Q: What does RPBE give for the In5Ir2 (20-1) surface [C2/c]?
A: The RPBE adsorption energy of H is -0.36 eV.